DFT results

GaPtCu2 in F-43m, #216 was studied in r²SCAN, where its imaginary part of the interband dielectric function at 0.5 eV equals 42, its imaginary part of the interband dielectric function at 0.75 eV equals 24, its imaginary part of the interband dielectric function at 1 eV equals 8.6, its imaginary part of the interband dielectric function at 1.25 eV equals 4.7, its imaginary part of the interband dielectric function at 1.5 eV equals 2.7 and its imaginary part of the interband dielectric function at 2 eV equals 6.1.

Within r²SCAN, SrY4Au5 in P4/mmm is found to have an imaginary part of the interband dielectric function at 0.5 eV of 100, an imaginary part of the interband dielectric function at 0.75 eV of 43, an imaginary part of the interband dielectric function at 1 eV of 22, an imaginary part of the interband dielectric function at 1.25 eV of 11, an imaginary part of the interband dielectric function at 1.5 eV of 7.1 and an imaginary part of the interband dielectric function at 2 eV of 5.9.

Within r²SCAN, Th3PN3 in R-3, #148 is found to have a stiffness matrix element C11 of 188 GPa, a stiffness matrix element C12 of 98.6 GPa, a stiffness matrix element C13 of 69.2 GPa, a stiffness matrix element C33 of 144 GPa, a stiffness matrix element C44 of 62.8 GPa and a stiffness matrix element C14 of 0.9 GPa.

Within r²SCAN, LiNb3O8 in C2/c is found to have a B/G of 1.81, a P-wave velocity VP of 6.09 km s⁻¹, a transverse wave speed cT of 3.44 km s⁻¹, an average sound speed v_avg of 3.82 km s⁻¹, a Debye temperature (ΘD) of 504 K and a glass limit of κ_lat of 1.4 W/mK.

Np2LiRb2S6 in C2/m, #12 was studied in r2SCAN+rVV10, where its ΔHf equals -1.61 eV per atom.

Within r²SCAN, In5PtPdSr in Imm2, #44 is found to have a Pd–In nearest-neighbor distance of 2.62 Å, a Pt–In nearest-neighbor distance of 2.64 Å and a Sr–Pt nearest-neighbor distance of 3.46 Å.

YAuO2 in P63/mmc was studied in r²SCAN, where its 4d-projected electron count per Y site in the occupied bands equals 1.2, its DOS-weighted average of E − E_VBM over occupied Y 4d states equals -3.51 eV, its 5d-projected electron count per Au site in the occupied bands equals 9.5, its DOS-weighted average of E − E_VBM over occupied Au 5d states equals -2.18 eV, its 2p-projected electron count per O site in the occupied bands equals 5.0 and its DOS-weighted average of E − E_VBM over occupied O 2p states equals -3.24 eV.

PtNi3La2Si4 in P-4m2, #115 was studied in r²SCAN, where its bulk modulus B equals 133 GPa.